Calculated properties

compound  space group  method  result
Pr<sub>3</sub>TlO<sub>6</sub>  Ia-3  r2SCAN  least Grüneisen parameter of a zone-centre line above 50 cm⁻¹ -0.15; highest zone-centre line's Grüneisen parameter 1.41; highest zone-centre line's slope with pressure 6.11 cm⁻¹ per GPa; highest vibration at Γ, without the longitudinal shift 529 cm⁻¹; slope with pressure of the highest Raman-active line 5.00 cm⁻¹ per GPa; bulk modulus under hydrostatic pressure 122 GPa
MnP-type PtGe  Pnma  r2SCAN  least Grüneisen parameter of a zone-centre line above 50 cm⁻¹ 1.23; highest zone-centre line's Grüneisen parameter 1.23; highest zone-centre line's slope with pressure 1.95 cm⁻¹ per GPa; highest vibration at Γ, without the longitudinal shift 253 cm⁻¹; highest Raman-active line's slope with pressure 1.95 cm⁻¹ per GPa; bulk modulus under hydrostatic pressure 160 GPa